With r²SCAN ΔSCF on HSE06 geometries, we obtain for a Si atom (bonded to 4 N at 1.69 to 1.81 Å; 1.7 Å from the defect's centre; 3.0 Å into the amorphous Si3N4 from the interface at the N face (000-1) of Al0.25Ga0.75N) at an N vacancy (charge +3; 4.0 Å into the amorphous Si3N4 from the interface at the N face (000-1) of Al0.25Ga0.75N) in a stack of Si3N4 on the polar planes of Al0.25Ga0.75N (remark: atoms' shifts narrowly missed their lab check; one small model of the interface; the frozen core made Si's shifts 12% too large in test molecules) a core-level Si 2p binding-energy shift (relative to the same atom without the defect) of 2.07 eV.
Calculations on a substitutional Hf impurity at the Al site complexed with a substitutional Si impurity at the Al site in alpha-aluminum(III) oxide (charge 0, atom: Si with 3 O at 1.72 Å, part of the defect) with PBEsol ΔSCF on r²SCAN geometries (remark: such values missed their lab check; the frozen core may make Si's shifts 10 to 20% too large) yield a core-level Si 2p binding-energy shift (relative to Si on Al's site at charge +1) of -2.81 eV.
With r²SCAN ΔSCF on HSE06 geometries, we obtain for a Si atom (bonded to 4 C at 1.84 to 1.92 Å; bonded to the added C; 5.7 Å into the 4H-SiC from the interface at the Si face (0001) of 4H-SiC) at interstitial C (charge +2; 6.8 Å into the 4H-SiC from the interface at the Si face (0001) of 4H-SiC) in a stack of SiO2 on 4H-SiC(0001) and (000-1) (remark: atoms' shifts narrowly missed their lab check; one small model of the interface; the frozen core made Si's shifts 12% too large in test molecules) a core-level Si 2p binding-energy shift (relative to the same atom without the defect) of 1.30 eV.
Calculations on F on O's site next to La on Zr's site in ZrSiO4 (I41/amd) (charge 0, atom: Si with 3 O at 1.59 Å and 1 F at 1.65 Å, 1.7 Å from the defect) with HSE06 ΔSCF on r²SCAN geometries (remark: such values missed their lab check; the frozen core may make Si's shifts 10 to 20% too large) yield a core-level Si 2p binding-energy shift (relative to the perfect crystal) of 0.97 eV.